formula	system	functional	remark	ionic polarisation using formal charges [μC/cm2]
perovskite cell of 8 BaZrO$_3$ units with 1 of its barium atoms replaced by cadmium	stress-free cell, Pm, pseudocubic setting with a ≤ b ≤ c	r2SCAN+rVV10	not checked against measurements; the cell is polar, so this may be a frozen ferroelectric's response; includes local shifts around the defects	9.5
rutile TiO$_2$ supercell (16 formula units) with 1 P substituting for Ti and 1 N for O	most stable ordering identified (Cm), optimized at zero stress, undistorted rutile axes labeled so that a ≤ b	LDA	not checked against measurements; the rutile cell is partly reconstructed; the rutile cell can't hold a distortion that may lower it; the cell is polar, so this may be a frozen ferroelectric's response; undoped rutile TiO2 comes out much too soft; includes local shifts around the defects	32.7
perovskite BaTiO$_3$ with 1 In and 1 Nb both substituting for Ti per 8 formula units	stress-free monoclinic Cm phase, most stable ordering found, pseudocubic frame with a ≤ b ≤ c	r2SCAN+rVV10	not checked against measurements; the cell is polar, so this may be a frozen ferroelectric's response; includes local shifts around the defects	20.4